Calculated properties

crystal	case	theory	remark	unit-cell parameter a [angstrom]	average of the 6 shortest interatomic distances from the doping site [angstrom]	lattice volume change on a per-atom basis [%]
magnetite (Fe3O4)	Re_Fe defect (6-fold site), x_Re = 16.7%	r2SCAN meta-GGA	doubtful	8.503	2.012	1.853